First-principles data

| formula | symmetry | system | functional | substitution energy E_sub [eV] |
|---|---|---|---|---|
| Li3LaCSe | Cm | As substituting for Se, 1 in 4 | PBE+D3(BJ) | 1.93 |
| α-GeTe | R3m | Ga substituting for Ge, 1 in 16 | PBEsol | -0.13 |